DFT results

When a 2D form of BiNbC2 (R3m) (thickness of 3 layers) is calculated with PBE+D3(BJ) (remark: doubtful), the work function Φ is 5.67 eV. When a sheet of HfTaSe4 (P2/m) (2 layers) is calculated with rev-vdW-DF2, the DOS within ~0.2 eV of EF is 0.370 states/eV per atom.